Task: estimate the r2SCAN result for Pt3Ge [C2/m].
Answer: interband ε2 (3 eV) 18 and interband ε2 (5 eV) 8.5

Q: What does r2SCAN give for Sr2AuZn3Ge4 [P-4m2]?
A: The interband ε2 (3 eV) is 15 and the interband ε2 (5 eV) is 6.8.

Task: estimate the r2SCAN result for TiIrP [P21/m].
Answer: interband ε2 (0.5 eV) 42, interband ε2 (0.75 eV) 25, interband ε2 (1 eV) 24, interband ε2 (1.25 eV) 27, interband ε2 (1.5 eV) 31 and interband ε2 (2 eV) 26

Q: What does r2SCAN give for Nb6Zn6N [Fd-3m]?
A: The interband ε2 (0.5 eV) is 50, the interband ε2 (0.75 eV) is 70, the interband ε2 (1 eV) is 45, the interband ε2 (1.25 eV) is 35, the interband ε2 (1.5 eV) is 30 and the interband ε2 (2 eV) is 26.